Computed values

BrClTe in #14; r²SCAN+rVV10; total magnetic moment per atom: 0.00 μ_B/atom
BiSc₃Te₂ in #71; r²SCAN; total magnetic moment per atom: 0.00 μ_B/atom
defect chalcopyrite mercury selenogallate in #82; r²SCAN+rVV10; total magnetic moment per atom: 0.00 μ_B/atom
Cd8Si8Sb15As in C2; HSEsol; total magnetic moment per atom: 0.00 μ_B/atom
caesium triborate in #19; r²SCAN; total magnetic moment per atom: 0.00 μ_B/atom
La3PdCu3 in Cmcm; r²SCAN; total magnetic moment per atom: 0.00 μ_B/atom
PdSe₃₂Te₇ in #1; r²SCAN+rVV10; total magnetic moment per atom: 0.00 μ_B/atom
Cu8ScGa7O16 in C2/m; r²SCAN; total magnetic moment per atom: 0.00 μ_B/atom
Ac₃Pt₈Rb in #160; r²SCAN; total magnetic moment per atom: 0.00 μ_B/atom
CrSi₄V in #3; r²SCAN; total magnetic moment per atom: 0.16 μ_B/atom
Ca₂Ga₃Zn in #8; r²SCAN; total magnetic moment per atom: 0.00 μ_B/atom
lithium dysprosium tungstate in #13; r²SCAN+rVV10 (remark: 4f moments left out); total magnetic moment per atom: 0.00 μ_B/atom